Calculated properties

Formula  Case  Theory  Remark  Adsorption energy for molecular (undissociated) adsorption, negative if favorable [eV]
a-SiO2 with a surface OH coverage of 4.1 per nm²  tetraisopropoxohafnium adsorbed on a full inhibitor layer of acetic acid (bound by AcOH + OH* → C2H3O2* + H2O; 3.4 per nm²), less one molecule per cell,, A = 1.45 nm² per cell  optB88-vdW//r2SCAN+rVV10  not checked against measurements; one patch of a glass that a learned potential made; the slab has a lower form  -1.98